Computed values

compound; symmetry; functional; energy of formation [eV/atom]
NbV2Ga3; C2/m, No. 12; LDA; -0.2
CrAlF6; R-3, No. 148; PBEsol; -3.1
Y4AgAl3; I4/mmm, No. 139; PBEsol; -0.4
TaNbWSi6; P2; r2SCAN+SOC; -0.4